First-principles data

1. BiSb3S4Te2 in Cm: optPBE-vdW E$_f$ -0.32 eV/atom
2. Ga$_2$Pb$_3$O$_6$ in I4/mmm: LDA E$_f$ -1.54 eV/atom